Q: What does DFT (PBEsol) give for tetragonal Sc₂GaAlN₄ (space group P4/mmm) (remark: without LO-TO splitting)?
A: The ω_max(Γ) is 723 cm-1.

Q: What does PET-OMat-S (machine-learned potential) give for orthorhombic InGa₃AlSb₅ (space group Imm2) (remark: without LO-TO splitting)?
A: The ω_max(Γ) is 317 cm-1.

Task: estimate the DFT (PBEsol) result for rhombohedral In₃AlSb₂As₂ (space group R3m) (under biaxial strain of -1.2% in the (0001) plane) (remark: without LO-TO splitting).
Answer: ω_max(Γ) 338 cm-1

Task: estimate the PET-OMat-S (machine-learned potential) result for rhombohedral PbMnF₆ (space group R-3m) (remark: without LO-TO splitting).
Answer: ω_max(Γ) 565 cm-1

Q: What does vdW-DF2 give for rhombohedral CuNO₃ (space group R-3c) (remark: without LO-TO splitting)?
A: The ω_max(Γ) is 1085 cm-1.

Q: What does PET-OMAD-S (machine-learned potential) give for orthorhombic Ga₂S₂Se (space group Imm2) (remark: without LO-TO splitting)?
A: The ω_max(Γ) is 331 cm-1.

Q: What does r2SCAN+rVV10 give for hexagonal ordered W₀.₇₅Mo₀.₂₅Se₂ (space group P-6m2) (+2.4% (0001) biaxial strain, out-of-plane dimension fixed) (remark: without LO-TO splitting)?
A: The ω_max(Γ) is 346 cm-1.

Task: estimate the MACE-MPA-0 (machine-learned potential) result for tetragonal Y₂CoPtB (space group P4/mmm) (remark: without LO-TO splitting).
Answer: ω_max(Γ) 697 cm-1

Q: What does DFT (PBEsol) give for tetragonal Y₂O₂Te (space group I4/mmm) (under biaxial strain of +1.6% in the (110) plane) (remark: without LO-TO splitting)?
A: The ω_max(Γ) is 522 cm-1.

Q: What does HSE03 give for MgCdSeS (space group Pmm2) (-2.25% biaxial strain in the (001) plane) (remark: without LO-TO splitting)?
A: The ω_max(Γ) is 279 cm-1.

Task: estimate the DFT (PBEsol) result for monoclinic Si₃Se₄ (space group C2/m) (remark: without LO-TO splitting).
Answer: ω_max(Γ) 392 cm-1

Task: estimate the DFT (PBEsol) result for orthorhombic SrRhO₃ (space group Imma) (remark: without LO-TO splitting).
Answer: ω_max(Γ) 612 cm-1